Simulation summary

Task: estimate the rev-vdW-DF2 result for atomic H adsorbed on Al-terminated Al3Ti(110) precovered with 17.1 Al per nm² (1.4 nm² cell) (remark: this method missed its lab check on clean surfaces).
Answer: H<sub>2</sub>(g)-referenced formation energy 0.05 eV and coverage-induced change in adsorption energy from the clean surface (positive if weaker) 0.20 eV

Task: estimate the rev-vdW-DF2 result for NH<sub>2</sub> on MeCp-covered Ru(0001) (MeCp coverage 1.9 nm⁻²) (1.59 nm² cell) (remark: this method missed its lab check on clean surfaces).
Answer: E<sub>form</sub> using NH<sub>3</sub> gas and H<sub>2</sub> gas as references -0.56 eV

Task: estimate the optB88-vdW//rev-vdW-DF2 result for CHF2 adsorbed on Rh(100) (remark: the same calculation in rev-vdW-DF2 missed its lab check).
Answer: ΔE<sub>f</sub> (vs. HF(g), CH<sub>4</sub>(g), H<sub>2</sub>(g)) 1.59 eV

Q: What does r2SCAN+rVV10//rev-vdW-DF2 give for SiH<sub>3</sub>SiHSiH<sub>3</sub>_ad on the Si termination of tetragonal MoSi<sub>2</sub>(112) already bearing Cl adatoms at an areal density of 8.1 nm⁻² (1.24 nm² cell) (remark: the same calculation in rev-vdW-DF2 missed its lab check on clean surfaces; the surface itself rearranges; the layer rearranges into a higher form than its reference, and a lower one may exist; the layer has a lower arrangement that the search missed; may include a further rebuilding of the surface)?
A: The E<sub>form</sub> using SiH<sub>4</sub> gas and H<sub>2</sub> gas as references is -0.15 eV and the coverage-induced change in adsorption energy from the clean surface (positive if weaker) is 0.94 eV.

Q: What does HISS give for an O vacancy near the interface of HfO2/SiO2 on Si(001) (2.3 Å into the amorphous SiO2 from interface 3, the second interface of SiO2 with HfO2, at a site bonded to 2 Si, Fermi level at the VBM of Si, against O2 molecules) (remark: one site in one model; not checked against measurements)?
A: The formation energy (q = 0) is 6.08 eV.

Task: estimate the r2SCAN+rVV10//rev-vdW-DF2 result for CH<sub>3</sub>CHOH(ads) on CO-precovered Ir(111) with a CO areal density of 7.8 × 10^14 cm⁻² (1.03 nm² cell) (remark: the same calculation in rev-vdW-DF2 missed its lab check on clean surfaces; the layer rearranges into a higher form than its reference, and a lower one may exist).
Answer: ΔE<sub>f</sub> (vs. CH<sub>4</sub>(g), H<sub>2</sub>O(g), H<sub>2</sub>(g)) 1.56 eV and coverage-induced change in adsorption energy from the clean surface (positive if weaker) 0.45 eV

Q: What does rev-vdW-DF2 give for OOH adsorbed on Mo(110) precovered with 2.3 (EtCp) per nm² (1.75 nm² cell) (remark: this method missed its lab check on clean surfaces; includes a transfer of charge that depends on the cell, and is probably overstated; an adsorbed state may be short-lived; only a state on top of the layer, and a chemisorbed one may have been missed)?
A: The E<sub>form</sub> using H<sub>2</sub>O gas and H<sub>2</sub> gas as references is 4.32 eV.

Task: estimate the HISS result for C interstitial near the nitrided SiO<sub>2</sub>/4H-SiC interface on the polar (0001) and (000-1) faces (5.5 Å into the amorphous SiO2 from interface 1, the Si face, (0001), of 4H-SiC against nitrided SiO2, bonded to 1 O + 1 Si at charge +2, bonded to 1 O + 2 Si at charge -1, Fermi level at the VBM of 4H-SiC, against graphite) (remark: one site in one model; includes a wider rearrangement of the stack; the defect moves or rebonds away from this site; not checked against measurements).
Answer: formation energy (q = -1) 7.64 eV